r2SCAN gives Rb2Mo3O9(SeO3) (P63) an energy above hull of 0.0 meV/atom, a cohesive energy of 5.04 eV/atom and a density of 4.35 g/cm³.